First-principles data

We ran r²SCAN on B₄CaFe₄ (space group P4₂/n) (remark: metallic, and in good metals electrons carry most of the heat) and found that its K/G is 1.25, its longitudinal sound velocity is 7.79 km s⁻¹, its transverse sound velocity is 4.85 km s⁻¹, its average sound speed v_avg is 5.34 km s⁻¹, its Debye temp. is 725 K and its κ_ph,min is 2.0 W/(m·K). When Sc8Ag2In (space group C2/m) is calculated with r²SCAN (remark: metallic, and in good metals electrons carry most of the heat), the K/G is 2.63, the longitudinal sound velocity is 4.63 km s⁻¹, the transverse sound velocity is 2.33 km s⁻¹, the average sound speed v_avg is 2.61 km s⁻¹, the Debye temp. is 274 K and the κ_ph,min is 0.64 W/(m·K).